We ran CAM-B3LYP on Zn2Cd2S3Se in Pmm2 and found that its computed lowest direct band-gap energy E_dir is 4.920 eV and its median energy of optical transitions is 9.690 eV. When RhCaO6Br in P312, no. 149 (on the lattice of SrRhO6Br) is calculated with MS2, the computed lowest direct band-gap energy E_dir is 1.047 eV. We ran B3LYP on Cs2InBiI6 in R3 and found that its computed lowest direct band-gap energy E_dir is 1.268 eV. When C28H24N2O4S4 in P-1, no. 2 (at 1.5 GPa) is calculated with optB88-vdW, the computed lowest direct band-gap energy E_dir is 1.195 eV. When Sn3STe2 in Cm, no. 8 is calculated with HISS, the computed lowest direct band-gap energy E_dir is 0.598 eV. We ran GGA-PBEsol on Pb4STe3 in R-3m (+1.5% biaxial strain in the (0001) plane) and found that its computed lowest direct band-gap energy E_dir is 0.381 eV. When MgCdHg2Se4 in I-42m (+2% biaxial strain in the (110) plane) is calculated with HSE, the computed lowest direct band-gap energy E_dir is 0.943 eV, the E(ε) − E(0) is 5.458 meV/atom and the avg. in-plane stress (+ = tension) is 1.575 GPa. When Al2B4SbPAs4 in Cm, no. 8 is calculated with HSE, the computed lowest direct band-gap energy E_dir is 0.960 eV and the harmonic average of the effective mass of holes over crystal directions is 0.252 m_0.